PBEsol+D3(BJ) run on MgZn4S4Te (R3m), (11-20) surface, 7.9 Å film finished: valence band maximum below the vacuum level = 5.46 eV
r2SCAN run on NaAgF2 (010) surface (R-3m, No. 166), 9.8 Å film finished: valence band maximum below the vacuum level = 5.78 eV
r2SCAN run on Li2AgAsS4 (100) surface (I-42m, No. 121), 5.5 Å film finished: valence band maximum below the vacuum level = 6.16 eV
rev-vdW-DF2 run on Sn2PtS6 (R-3, No. 148), two-dimensional crystal, 2 layers finished: valence band maximum below the vacuum level = 6.68 eV
r2SCAN run on Na2TlPS4 (100) surface (I-42m, No. 121), 14.1 Å film finished: valence band maximum below the vacuum level = 5.94 eV
sX-LDA run on ordered GaAs0.8Sb0.2 (100) surface (I-4, No. 82), 18.2 Å film finished: valence band maximum below the vacuum level = 5.01 eV
HSE06 run on Y2PbTe4 (C2/m), (001) surface, 20.4 Å film finished: valence band maximum below the vacuum level = 5.81 eV
vdW-DF-C09 run on SrZnAsF (P4/nmm), (100) surface, 4.1 Å film finished: valence band maximum below the vacuum level = 4.13 eV
PBEsol run on GeO2 (001) surface (C2/m, No. 12), 10.6 Å film finished: valence band maximum below the vacuum level = 8.34 eV
HISS+SOC run on Mg2CdHgSe4 (010) surface (Cm, No. 8), 8.6 Å film finished: valence band maximum below the vacuum level = 6.72 eV
MS-PBEl run on CaGe2As2 (R-3m), sheet, 1 layer finished: valence band maximum below the vacuum level = 4.56 eV
PBEsol run on Ca2LaBiO6 (R-3), (11-20) surface, 12.0 Å film finished: valence band maximum below the vacuum level = 5.60 eV
r2SCAN run on Y4N2Te3 (010) surface (C2/m, No. 12), 8.1 Å film finished: valence band maximum below the vacuum level = 4.43 eV
r2SCAN+rVV10 run on MnTiF6 (001) surface (Fm-3m, No. 225), 4.0 Å film finished: valence band maximum below the vacuum level = 7.00 eV
PBEsol run on Mg2PbS3 (11-20) surface (P-3m1, No. 164), 5.7 Å film finished: valence band maximum below the vacuum level = 4.45 eV
HSEsol run on ScAgTe2O8 (Cmmm), (010) surface, 10.7 Å film finished: valence band maximum below the vacuum level = 6.72 eV
r2SCAN+D3(BJ)-ATM run on In3GaSe3S, neutral selenium-on-sulfur antisite in a sheet, 32-atom cell (remark: doubtful) finished: valence band maximum below the vacuum level = 6.26 eV
LDA run on CaZnAs (010) surface (C2/m, No. 12), 10.5 Å film finished: valence band maximum below the vacuum level = 3.68 eV
SCAN+rVV10 run on wolframite-type GaTaO4 (001) surface, 12.4 Å film finished: valence band maximum below the vacuum level = 7.23 eV
r2SCAN+rVV10 run on InGaSSe, Pb substituting for Ga in a sheet, 1 in 9 finished: valence band maximum below the vacuum level = 5.39 eV
HSE03 run on LiSnBr3, neutral missing tin atom in a sheet, 20-atom cell (remark: doubtful) finished: valence band maximum below the vacuum level = 6.71 eV
HSE06 run on Cs2AgGaCl6 (110) surface (Fm-3m, No. 225), 10.8 Å film finished: valence band maximum below the vacuum level = 7.32 eV
HSE06 run on Cd4FeOSe4 (100) surface (I-4, No. 82), 9.1 Å film finished: valence band maximum below the vacuum level = 6.16 eV
PBEsol run on ordered Mg0.5Hg0.5I (11-20) surface (R-3m, No. 166), 12.3 Å film finished: valence band maximum below the vacuum level = 4.78 eV
optB88-vdW run on Li2O (010) surface (Pnma, No. 62), 7.7 Å film finished: valence band maximum below the vacuum level = 4.00 eV
sX-LDA run on Cs4RhO4 (100) surface (I4/m, No. 87), 12.9 Å film (remark: not the ground state) finished: valence band maximum below the vacuum level = 2.50 eV
PBEsol+D4+SOC run on Ca2AsH (100) surface (P4/nmm, No. 129), 8.7 Å film finished: valence band maximum below the vacuum level = 2.88 eV
r2SCAN+rVV10 run on MgMn2F6 (R-3), (0001) surface, 15.2 Å film (remark: doubtful: the cell's symmetry or starting geometry may have kept it from a lower structure) finished: valence band maximum below the vacuum level = 6.65 eV
r2SCAN+rVV10 run on MgC2 (100) surface (P42/mnm, No. 136), 3.9 Å film finished: valence band maximum below the vacuum level = 6.91 eV
HSE06 run on Mn2Ga2Se5 (P-3m1, No. 164), two-dimensional crystal, 2 layers (remark: not the ground state) finished: valence band maximum below the vacuum level = 4.53 eV
HLE16 run on InGa2P2Sb (100) surface (Imm2, No. 44), 8.1 Å film finished: valence band maximum below the vacuum level = 6.05 eV
LDA run on K2PdS2 (010) surface (Cmc21, No. 36), 22.9 Å film finished: valence band maximum below the vacuum level = 3.39 eV